When interstitial H near the interface of SiO2 on GaN(1-100) (5.3 Å into the GaN from interface 1, bonded to 1 N at charge +1, bonded to 3 Ga at charge -1) is calculated with DFT (r2SCAN) (remark: one site in one model; a metastable level in HSE06; the same calculation in HSE06 missed its lab check), the thermodynamic charge-state transition energy (0/-1) from the valence band top of GaN is 1.39 eV. When O vacancy close to the GaN(0001)/Al2O3 interface (depth 4.8 Å in a-Al2O3 from interface 1 with the Ga face (0001) of GaN) is calculated with TASK (remark: one site in one model; a metastable level in HSE06; the same calculation in HSE06 missed its lab check), the thermodynamic charge-state transition energy (+1/0) from the valence band top of GaN is 1.34 eV.